Calculations on Y2Pd9Zn (space group P4/mmm) with r2SCAN meta-GGA yield a resistivity–mean free path product along the worst axis of 21.6 ×10⁻¹⁶ Ω m².

With r2SCAN+rVV10, we obtain for C14H16CuN2O6 (space group No. 2) a magnetisation μ0M of 0.032 T.

With r2SCAN meta-GGA, we obtain for TiIr2Al8 (space group No. 71) a mean Bader charge on titanium atoms of 0.77 e, a mean Bader charge on iridium atoms of -4.90 e and a mean Bader charge on aluminum atoms of 1.13 e.

With r2SCAN meta-GGA, we obtain for Cr2P (space group Pnma) a theoretical bandgap energy of 0.00 eV.